formula; system; functional; remark; stable charge state across the a-InGaZnO4 band gap [e]
defect complex of an oxygen vacancy and an added hydrogen atom near the a-Al2O3/a-InGaZnO4 heterointerface; 6.4 Å into the amorphous InGaZnO4 from interface 1; r²SCAN; "one site in one model; shallow levels aren't counted; the passivant doesn't stay bonded at the defect; includes a wider rearrangement of the stack"; 3